Relaxed structures from a DFT study of interstitial C at the 30° Shockley partial in C (Fd-3m)

They can include metastable forms and reference structures, such as a clean host or a free molecule. Learned potentials proposed many of the starting structures, and made any amorphous part.

The defect in the dipole's cell (C577, charge +1, net moment 1 μB), relaxed in r2SCAN:
577
Lattice="13.4648 -12.3769 0.6472 12.7765 12.3769 -0.4994 0 0 10.0687" pbc="T T T"
C 7.861 4.352 -0.158
C 7.866 5.912 -0.167
C 10.814 3.852 -0.055
C 15.179 3.864 -0.053
C 16.619 4.386 -0.087
C 16.611 5.916 -0.091
C 9.34 6.424 -0.094
C 18.055 6.434 -0.134
C 9.366 7.973 -0.059
C 9.401 1.784 -0.026
C 13.772 1.804 -0.001
C 10.847 2.311 -0.021
C 12.268 4.369 -0.045
C 12.26 5.909 -0.047
C 13.714 6.423 -0.046
C 13.725 7.962 -0.025
C 10.841 8.485 -0.016
C 15.174 8.473 -0.039
C 15.198 10.012 0.001
C 8.114 -0.291 0.13
C 9.506 0.239 0.071
C 10.91 10.032 0.056
C 12.359 10.547 0.062
C 8.14 -1.852 0.202
C 18.398 -4.358 0.309
C 6.735 -3.94 0.309
C 6.734 -2.453 0.301
C 5.28 -4.427 0.372
C 19.926 -3.902 0.434
C 20.127 -2.377 0.479
C 3.854 -1.858 0.472
C 3.886 -0.28 0.564
C 2.506 0.253 0.631
C 2.629 1.817 0.746
C 21.551 -1.805 0.757
C 25.89 -0.259 0.782
C 24.473 0.275 0.823
C 4.13 2.318 0.806
C 21.55 -0.221 0.918
C 4.161 3.864 0.864
C 21.672 2.395 0.996
C 21.682 3.916 1.008
C 5.645 4.356 0.978
C 20.24 1.899 1.099
C 8.61 3.84 1.143
C 18.788 4.412 1.099
C 18.783 5.932 1.1
C 7.139 6.42 1.066
C 6.026 -0.435 1.201
C 18.924 -0.229 1.247
C 7.182 1.745 1.154
C 15.947 1.814 1.228
C 8.638 2.294 1.187
C 13.034 2.316 1.249
C 17.376 2.34 1.176
C 13.003 3.856 1.221
C 17.352 3.879 1.155
C 10.073 4.363 1.184
C 14.449 4.373 1.208
C 10.07 5.908 1.182
C 14.439 5.91 1.205
C 11.534 6.423 1.212
C 15.886 6.425 1.183
C 11.552 7.966 1.24
C 15.891 7.956 1.197
C 14.573 -0.253 1.313
C 7.346 0.204 1.349
C 11.654 0.254 1.324
C 16.005 0.271 1.278
C 11.591 1.797 1.261
C 13.012 8.48 1.25
C 13.054 10.024 1.301
C 14.503 10.539 1.293
C 11.754 -10.535 1.396
C 13.209 -10.023 1.393
C 13.24 -8.481 1.431
C 14.702 -7.972 1.446
C 11.784 -4.373 1.445
C 13.229 -3.857 1.431
C 13.193 -2.316 1.395
C 17.623 -2.308 1.43
C 10.284 -1.813 1.411
C 14.634 -1.797 1.381
C 19.112 -1.768 1.448
C 10.224 -0.27 1.354
C 10.351 -7.955 1.471
C 10.352 -6.424 1.478
C 14.711 -6.428 1.46
C 11.799 -5.91 1.456
C 16.177 -5.917 1.489
C 16.168 -4.37 1.472
C 8.884 -3.88 1.491
C 17.639 -3.85 1.509
C 8.858 -2.343 1.46
C 6.009 -1.908 1.55
C 20.236 0.42 1.45
C 19.124 -6.458 1.623
C 7.455 -5.934 1.555
C 7.449 -4.415 1.552
C 20.63 -4.413 1.721
C 4.558 -3.914 1.657
C 4.574 -2.391 1.674
C 22.118 -3.889 1.847
C 4.738 0.214 1.797
C 1.788 -0.268 1.874
C 0.371 0.262 1.915
C 22.206 -2.337 1.959
C 23.669 -1.823 1.982
C 23.759 -0.251 2.072
C 22.376 0.284 2.132
C 4.864 1.766 2.061
C 22.396 1.861 2.205
C 6.385 2.246 2.304
C 19.508 2.446 2.344
C 6.386 3.82 2.288
C 19.504 3.935 2.342
C 20.959 4.426 2.287
C 18.101 1.843 2.427
C 7.862 4.347 2.365
C 16.623 4.383 2.427
C 7.865 5.903 2.356
C 16.613 5.916 2.424
C 9.338 6.421 2.43
C 18.058 6.433 2.383
C 18.13 0.275 2.481
C 9.392 1.782 2.495
C 13.776 1.803 2.515
C 10.844 2.309 2.499
C 15.212 2.323 2.487
C 10.812 3.851 2.464
C 15.182 3.862 2.462
C 12.267 4.368 2.474
C 12.259 5.909 2.472
C 13.714 6.424 2.472
C 9.359 7.971 2.462
C 13.726 7.964 2.494
C 10.831 8.484 2.507
C 15.178 8.476 2.479
C 15.211 10.017 2.518
C 13.915 -10.547 2.639
C 12.454 -1.803 2.641
C 16.846 -1.788 2.649
C 12.4 -0.258 2.588
C 16.733 -0.244 2.552
C 9.466 0.241 2.602
C 13.833 0.26 2.563
C 10.883 10.031 2.573
C 12.343 10.547 2.583
C 11.052 -10.009 2.68
C 15.387 -10.033 2.659
C 11.071 -8.471 2.71
C 15.423 -8.491 2.706
C 12.521 -7.963 2.7
C 12.526 -6.424 2.711
C 9.626 -5.916 2.748
C 13.98 -5.912 2.712
C 9.615 -4.385 2.737
C 13.967 -4.371 2.698
C 11.053 -3.863 2.703
C 15.423 -3.856 2.705
C 11.02 -2.323 2.669
C 15.389 -2.315 2.655
C 8.117 -1.834 2.724
C 8.023 -0.3 2.658
C 16.898 -7.988 2.753
C 8.182 -6.435 2.79
C 16.91 -6.436 2.768
C 18.383 -5.927 2.837
C 18.385 -4.365 2.815
C 6.716 -3.897 2.83
C 6.701 -2.352 2.822
C 5.278 -4.418 2.89
C 19.87 -3.846 2.896
C 19.884 -2.275 2.857
C 3.888 -1.857 2.988
C 3.991 -0.3 3.069
C 2.553 0.248 3.131
C 21.428 -1.782 3.159
C 20.273 0.425 3.161
C 25.876 -0.26 3.311
C 21.59 -0.223 3.343
C 2.64 1.812 3.258
C 4.134 2.31 3.318
C 24.457 0.272 3.351
C 4.162 3.86 3.377
C 20.257 1.9 3.525
C 21.679 2.397 3.491
C 21.686 3.917 3.518
C 5.644 4.355 3.494
C 18.788 4.414 3.624
C 18.782 5.933 3.623
C 7.122 6.439 3.569
C 18.966 -0.207 3.719
C 7.159 1.738 3.682
C 15.945 1.814 3.746
C 8.631 2.288 3.708
C 17.374 2.341 3.695
C 8.604 3.836 3.662
C 13.002 3.856 3.737
C 17.351 3.88 3.674
C 10.07 4.362 3.704
C 14.448 4.373 3.724
C 10.064 5.91 3.701
C 14.439 5.91 3.721
C 11.529 6.424 3.731
C 15.885 6.425 3.699
C 15.89 7.955 3.715
C 14.569 -0.254 3.833
C 11.657 0.254 3.832
C 15.999 0.269 3.799
C 11.592 1.797 3.775
C 13.034 2.316 3.764
C 11.543 7.968 3.758
C 13.006 8.481 3.768
C 13.043 10.024 3.816
C 14.5 10.54 3.808
C 11.749 -10.538 3.917
C 13.206 -10.024 3.913
C 13.238 -8.482 3.949
C 13.228 -3.858 3.946
C 13.192 -2.316 3.907
C 10.285 -1.814 3.921
C 14.633 -1.798 3.891
C 10.23 -0.269 3.861
C 7.269 0.202 3.934
C 10.351 -7.955 3.986
C 14.7 -7.972 3.963
C 10.353 -6.424 3.994
C 14.709 -6.428 3.977
C 11.798 -5.911 3.973
C 16.173 -5.918 4.005
C 11.784 -4.373 3.96
C 16.162 -4.369 3.986
C 8.885 -3.881 4.002
C 17.628 -3.847 4.021
C 8.86 -2.343 3.971
C 17.6 -2.295 3.954
C 19.077 -1.744 3.97
C 19.117 -6.456 4.135
C 7.456 -5.934 4.064
C 7.45 -4.415 4.059
C 20.596 -4.371 4.21
C 4.554 -3.918 4.179
C 4.564 -2.398 4.21
C 5.984 -1.904 4.16
C 22.079 -3.869 4.351
C 22.112 -2.317 4.434
C 1.797 -0.27 4.381
C 4.658 0.221 4.38
C 0.377 0.261 4.421
C 23.607 -1.813 4.484
C 5.969 -0.432 4.525
C 23.694 -0.248 4.599
C 4.842 1.775 4.59
C 22.253 0.299 4.653
C 22.354 1.857 4.722
C 6.377 2.258 4.825
C 6.38 3.825 4.806
C 20.961 4.419 4.802
C 18.113 1.841 4.939
C 19.536 2.354 4.856
C 19.521 3.899 4.854
C 7.856 4.353 4.879
C 16.618 4.39 4.941
C 7.854 5.917 4.866
C 16.61 5.918 4.939
C 9.325 6.433 4.944
C 18.055 6.435 4.899
C 18.203 0.308 4.988
C 9.401 1.783 5.008
C 13.77 1.804 5.03
C 10.847 2.311 5.014
C 15.205 2.326 5.001
C 10.813 3.852 4.98
C 15.178 3.865 4.977
C 12.267 4.369 4.99
C 12.258 5.91 4.988
C 13.713 6.423 4.989
C 9.331 7.99 4.975
C 13.723 7.963 5.01
C 10.811 8.491 5.021
C 15.173 8.473 4.996
C 15.197 10.012 5.036
C 12.391 -0.259 5.104
C 16.753 -0.237 5.055
C 9.506 0.239 5.106
C 13.821 0.26 5.078
C 10.841 10.033 5.083
C 12.326 10.55 5.095
C 13.917 -10.549 5.153
C 11.035 -10.017 5.198
C 15.388 -10.036 5.174
C 11.064 -8.476 5.228
C 15.422 -8.493 5.221
C 12.517 -7.966 5.217
C 12.523 -6.426 5.227
C 13.977 -5.914 5.228
C 13.961 -4.372 5.213
C 11.051 -3.863 5.22
C 15.411 -3.857 5.218
C 11.017 -2.323 5.185
C 15.368 -2.311 5.166
C 8.14 -1.852 5.236
C 12.449 -1.803 5.156
C 16.812 -1.783 5.153
C 8.114 -0.291 5.165
C 16.896 -7.991 5.269
C 8.18 -6.433 5.306
C 16.904 -6.439 5.284
C 9.625 -5.916 5.265
C 9.612 -4.384 5.254
C 18.365 -4.365 5.324
C 6.736 -3.939 5.343
C 6.735 -2.453 5.335
C 19.832 -2.247 5.33
C 18.375 -5.929 5.351
C 5.281 -4.426 5.405
C 19.84 -3.831 5.396
C 3.854 -1.858 5.506
C 3.886 -0.28 5.599
C 21.352 -1.762 5.689
C 2.505 0.253 5.665
C 25.878 -0.261 5.815
C 2.628 1.816 5.781
C 4.128 2.317 5.84
C 21.502 -0.214 5.928
C 24.458 0.268 5.855
C 4.157 3.862 5.897
C 21.666 2.394 6.026
C 21.681 3.917 6.039
C 5.639 4.355 6.011
C 20.227 1.915 6.132
C 18.785 4.42 6.13
C 18.782 5.936 6.132
C 7.111 6.441 6.083
C 6.026 -0.435 6.236
C 7.182 1.746 6.189
C 8.638 2.295 6.221
C 17.363 2.366 6.198
C 8.607 3.842 6.176
C 17.345 3.892 6.182
C 10.07 4.366 6.218
C 14.448 4.374 6.241
C 10.063 5.915 6.214
C 14.439 5.911 6.238
C 11.528 6.427 6.244
C 15.886 6.425 6.216
C 15.891 7.957 6.23
C 14.56 -0.249 6.339
C 18.867 -0.177 6.284
C 15.985 0.279 6.301
C 11.59 1.797 6.294
C 15.937 1.823 6.255
C 13.033 2.316 6.282
C 13.002 3.856 6.254
C 11.541 7.972 6.27
C 13.005 8.482 6.281
C 13.041 10.026 6.328
C 14.497 10.54 6.322
C 11.747 -10.539 6.429
C 13.205 -10.026 6.427
C 13.185 -2.315 6.423
C 17.524 -2.303 6.447
C 10.284 -1.813 6.445
C 14.619 -1.795 6.404
C 18.991 -1.739 6.411
C 10.224 -0.27 6.388
C 7.346 0.204 6.384
C 11.653 0.254 6.357
C 13.236 -8.484 6.465
C 10.349 -7.956 6.504
C 14.698 -7.975 6.48
C 10.351 -6.424 6.511
C 14.704 -6.432 6.494
C 11.798 -5.911 6.49
C 16.165 -5.924 6.521
C 11.783 -4.374 6.478
C 16.144 -4.376 6.5
C 8.885 -3.88 6.526
C 13.226 -3.857 6.463
C 17.592 -3.859 6.529
C 8.859 -2.343 6.494
C 20.21 0.441 6.484
C 7.455 -5.932 6.589
C 7.45 -4.414 6.586
C 6.01 -1.908 6.584
C 19.108 -6.458 6.651
C 20.568 -4.37 6.72
C 4.559 -3.914 6.691
C 4.574 -2.391 6.708
C 4.738 0.215 6.831
C 22.05 -3.86 6.882
C 1.785 -0.269 6.906
C 0.366 0.262 6.946
C 22.038 -2.32 6.984
C 23.59 -1.81 7.014
C 23.735 -0.249 7.103
C 4.864 1.766 7.095
C 22.356 0.287 7.163
C 22.388 1.865 7.237
C 6.385 2.248 7.338
C 6.384 3.823 7.321
C 20.958 4.43 7.32
C 18.073 1.89 7.441
C 19.496 2.467 7.372
C 19.5 3.948 7.374
C 7.859 4.353 7.393
C 7.859 5.917 7.379
C 18.057 6.435 7.417
C 18.071 0.364 7.474
C 9.392 1.782 7.528
C 13.773 1.805 7.549
C 10.844 2.309 7.532
C 15.207 2.327 7.521
C 10.812 3.852 7.496
C 15.18 3.865 7.496
C 12.267 4.369 7.506
C 16.62 4.388 7.462
C 12.259 5.911 7.503
C 16.611 5.918 7.459
C 9.331 6.432 7.456
C 13.714 6.424 7.504
C 9.347 7.987 7.488
C 13.725 7.965 7.524
C 10.825 8.491 7.532
C 15.178 8.476 7.511
C 15.21 10.017 7.548
C 12.398 -0.258 7.623
C 16.693 -0.217 7.573
C 9.466 0.241 7.636
C 13.828 0.262 7.597
C 10.871 10.036 7.596
C 12.337 10.55 7.603
C 13.912 -10.548 7.672
C 11.048 -10.01 7.712
C 15.384 -10.035 7.693
C 11.069 -8.471 7.744
C 15.419 -8.494 7.74
C 12.519 -7.964 7.734
C 12.524 -6.425 7.745
C 13.977 -5.914 7.747
C 13.961 -4.372 7.734
C 11.053 -3.863 7.738
C 15.41 -3.855 7.739
C 19.446 -2.374 7.68
C 11.02 -2.323 7.704
C 15.351 -2.309 7.683
C 12.452 -1.802 7.676
C 16.772 -1.776 7.668
C 8.023 -0.299 7.693
C 16.892 -7.993 7.788
C 8.183 -6.433 7.824
C 16.896 -6.446 7.803
C 9.627 -5.915 7.783
C 9.615 -4.384 7.772
C 18.324 -4.397 7.84
C 8.118 -1.833 7.759
C 18.361 -5.943 7.869
C 5.278 -4.418 7.924
C 6.716 -3.897 7.865
C 19.769 -3.858 7.891
C 6.701 -2.352 7.857
C 3.888 -1.857 8.02
C 3.991 -0.3 8.102
C 2.552 0.248 8.164
C 20.252 0.45 8.162
C 25.874 -0.258 8.339
C 2.64 1.812 8.292
C 21.454 -1.676 8.442
C 21.595 -0.166 8.414
C 24.455 0.275 8.382
C 4.134 2.31 8.353
C 4.162 3.861 8.412
C 21.675 2.402 8.526
C 5.645 4.357 8.527
C 18.867 -0.11 8.633
C 20.246 1.914 8.551
C 21.684 3.92 8.553
C 7.128 6.442 8.595
C 18.823 -1.596 8.714
C 7.16 1.739 8.715
C 8.631 2.289 8.74
C 17.367 2.353 8.731
C 8.605 3.839 8.693
C 17.348 3.886 8.713
C 10.071 4.363 8.734
C 18.786 4.417 8.661
C 10.067 5.91 8.73
C 18.782 5.935 8.659
C 15.885 6.424 8.734
C 15.89 7.955 8.749
C 15.987 0.276 8.836
C 11.593 1.797 8.81
C 15.94 1.82 8.784
C 13.034 2.316 8.8
C 13.003 3.857 8.771
C 14.448 4.373 8.759
C 14.439 5.91 8.756
C 11.532 6.424 8.76
C 11.549 7.968 8.785
C 13.011 8.481 8.796
C 13.05 10.025 8.842
C 14.503 10.539 8.835
C 11.747 -10.535 8.95
C 13.205 -10.023 8.947
C 13.189 -2.315 8.947
C 14.625 -1.794 8.932
C 10.231 -0.269 8.896
C 14.562 -0.25 8.871
C 11.657 0.254 8.868
C 13.237 -8.481 8.984
C 10.351 -7.953 9.02
C 14.699 -7.972 8.998
C 10.353 -6.423 9.029
C 14.707 -6.428 9.013
C 11.798 -5.91 9.008
C 16.171 -5.918 9.043
C 11.784 -4.373 8.997
C 16.156 -4.368 9.029
C 8.885 -3.88 9.037
C 13.228 -3.857 8.984
C 8.861 -2.343 9.006
C 17.514 -2.281 8.985
C 10.286 -1.813 8.957
C 7.269 0.203 8.968
C 7.456 -5.933 9.099
C 7.45 -4.415 9.094
C 17.622 -3.841 9.063
C 19.117 -6.453 9.168
C 4.554 -3.918 9.213
C 4.564 -2.398 9.244
C 5.983 -1.904 9.194
C 20.11 -1.888 9.189
C 20.61 -4.373 9.257
C 22.115 -3.862 9.388
C 1.799 -0.269 9.412
C 4.658 0.221 9.414
C 22.259 -2.3 9.546
C 23.68 -1.808 9.539
C 0.38 0.262 9.453
C 5.969 -0.432 9.559
C 23.715 -0.238 9.637
C 4.843 1.776 9.624
C 22.269 0.324 9.706
C 22.359 1.869 9.765
C 6.383 3.826 9.84
C 20.961 4.418 9.838
C 6.378 2.259 9.859
C 19.537 2.348 9.893
C 19.522 3.896 9.891
C 18.201 0.297 10.01
C 18.116 1.834 9.976
C 15.208 2.325 10.041
C 12.393 -0.259 10.142
C 16.757 -0.238 10.096
C 13.825 0.26 10.118
C 13.918 -10.547 10.186
C 11.039 -10.011 10.234
C 15.39 -10.035 10.208
C 11.018 -2.322 10.222
C 15.375 -2.31 10.216
C 12.451 -1.802 10.196
C 16.819 -1.78 10.213
C 11.066 -8.473 10.263
C 15.425 -8.491 10.256
C 12.519 -7.964 10.252
C 16.9 -7.989 10.304
C 8.18 -6.434 10.342
C 12.525 -6.424 10.263
C 16.911 -6.435 10.321
C 9.625 -5.916 10.3
C 13.979 -5.912 10.265
C 9.612 -4.384 10.289
C 13.965 -4.371 10.252
C 11.051 -3.862 10.255
C 15.418 -3.854 10.262
C 18.388 -5.925 10.389
